First-principles data

DD-PBE0 on HSE06 geometries gives the silver-nitrogen pair (Ag_Zn–N_O) in wurtzite ZnO in No. 186 (charge +2, spin 1, about Cs symmetry, nucleus: Ag with 1 N at 2.13 Å and 2 O at 2.25 Å, part of the defect, 2.13 Å from the atom with the most spin) an atomic spin population (Voronoi partitioning) of 0.140 electrons.

binary-encounter-Bethe (BEB) theory on G0W0 levels//ωB97X-D3(BJ) gives gaseous AuS (name: gold monosulfide) (remark: not checked against measurements) a total electron ionization (EI) cross-section maximum of 10.7 Å² and an electron energy E_max at peak ionization cross section of 66 eV.

ωB97X-D3(BJ) predicts that gaseous Ru(NH2)(hfac)(CO)2 (name: amidodicarbonyl(hexafluoroacetylacetonato)ruthenium) has a Ru–N distance of 1.912 Å, a smallest ruthenium–oxygen internuclear separation (central atom to ligand) of 2.081 Å, a longest Ru–O distance from the central atom to a ligand of 2.119 Å, a smallest ruthenium–carbon internuclear separation (central atom to ligand) of 1.834 Å, a longest Ru–C distance from the central atom to a ligand of 1.875 Å and a θ_C-Ru-C of 90 deg.

rev-vdW-DF2 gives the cyclic adsorbate cyclo[CCCH2CH2CCCH2CH] on an Ir(100) slab (remark: this method missed its lab check) a formation energy (reference species: CH4(g), H2(g)) of 6.33 eV.

HISS gives the carbon-hydrogen pair (C_i–H_i) in 4H-SiC (total magnetization (μB): 0 for q = +1, 1 for q = 0) (remark: this method missed its lab check) an ε(1+/0) − E_v of 1.54 eV and a donor ionization energy (1+/0) of 2.14 eV.

r²SCAN predicts that interstitial H in amorphous In-La oxide (In:La = 5:1) (charge -1, with H bonded to In at 1.96 Å, In at 2.03 Å, In at 2.23 Å, and 2.44 Å from the nearest O) (remark: a learned potential made the glass; this method's wavenumbers just missed their lab check) has a highest H vibrational frequency in the harmonic approximation of 1165 cm⁻¹ and a QTAIM charge of H of -0.49 e.

r²SCAN gives tetragonal VAl3 in No. 139 (tI8 D0₂₂, shear loading on (001) toward [110], all other stresses relaxed) (remark: run without spin, though a magnetic state lies lower at the highest stress) a minimum acoustic wave modulus ρv_min² (14% shear strain) of 42.2 GPa and a minimum acoustic wave modulus ρv_min² (17.5% shear strain) of 32.3 GPa.

TASK on r²SCAN+rVV10 geometries gives ferroelectric orthorhombic (Pca2_1) Hf0.5Zr0.5O2(001) sandwiched between short-circuited Si-terminated CoSi2(001) electrodes (8 cation planes thick, ordered alloy, fluorite-type CoSi2 strained to fit the film, abrupt single-domain model, polarization counted from cubic fluorite, with 1/2 O removed and 1/2 F added for each outermost cation at its top interface, polarized toward the top interface) (remark: not checked against measurements; the electrode is strained by up to 5.1%) an E_⊥ in the film (normal to the film plane, negative if opposing P) of 1.7 MV/cm.